crystal; system; method; remark; result
Si(001) 2×1 surface without co-adsorbates; "reaction SiHCl* → SiH* + Cl* (decomposition of an adsorbed fragment; the group's Cl moves to a surface Si atom that is two bonds from its site) bridging the two atoms of one dimer (Si and Si), 2.36 nm² cell"; transition-state theory on HSE06-D3(BJ)//r²SCAN+rVV10; r2SCAN+rVV10 missed its lab check on barriers; "log10 of the rate constant of crossing the barrier in s⁻¹ (400 °C) 6.3; log10 of the rate constant of crossing the barrier in s⁻¹ (600 °C) 7.7; log10 of the rate constant of crossing the barrier in s⁻¹ (800 °C) 8.6; log10 of the rate constant of crossing the barrier in s⁻¹ (1000 °C) 9.2"
otherwise H-covered Si(001) with a (2×1) reconstruction; "reaction Si2H6(g) → SiH3* + SiH3* (dissociative adsorption; SiH3 goes to the Si atom and SiH3 to the Ge atom) at the two atoms of one dimer (bare Si and bare Ge), 2.36 nm² cell"; transition-state theory on r²SCAN+rVV10; this method missed its lab check on barriers; "log10 of the rate constant of crossing the barrier in s⁻¹ (from the adsorbed state, 800 °C) 8.8; log10 of the rate constant of crossing the barrier in s⁻¹ (from the adsorbed state, 1000 °C) 9.3"
α-cristobalite SiO2(101) with 4.9 Si-H per nm²; etch step (*O)3SiH + HF(g) + HF(g) → (*O)3SiF + HF(g) + H2(g) (HF replacing H, with a second HF as the proton's relay), 1.63 nm² cell; transition-state theory on RPBE//r²SCAN+rVV10; r2SCAN+rVV10 missed its lab check on barriers; log10 of the rate constant of crossing the barrier in s⁻¹ (from the adsorbed state, 25 °C) -11.9